Calculated properties

reaction C2H5* + O* → CH3CH* + OH* on the Ru(0001) surface by optB88-vdW//rev-vdW-DF2 (remark: not checked against measurements) → ΔE of reaction with adsorbates at infinite separation 0.31 eV
reaction MoCp(CO)2(NO)* → Mo(CO)2(NO)* + (Cp)* on Mo(110) by r2SCAN+rVV10//rev-vdW-DF2 (remark: this method puts whole depositions too far uphill) → ΔE of reaction with adsorbates at infinite separation 0.13 eV